First-principles data

r2SCAN run on monoclinic ZrO2 (P21/c), (La_Zr–Ti_Zr) defect complex, minimum-energy configuration at every charge state (remark: not checked against measurements) finished: transition level ε(-/2-) measured from the VBM = 3.67 eV, pressure coefficient of the (-1/-2) transition level relative to the valence band maximum = 12 meV/GPa, pressure coefficient of the depth of the (-1/-2) charge transition level below the conduction band edge = -11 meV/GPa
r2SCAN+rVV10 run on amorphous GeS2, reaction Ge-S + NH3 → Ge-NH2 + H-S of one molecule with one Ge-S bond, at one 2.22 Å bond picked as typical, with the attacked Ge bonded to 4 S, and the leaving S to 2 Ge at an angle of 100° to the bond, before the molecule comes (remark: a learned potential made the glass) finished: Bader charge on the attacked Ge atom = 1.38 e, net Bader charge on the departing S = -0.67 e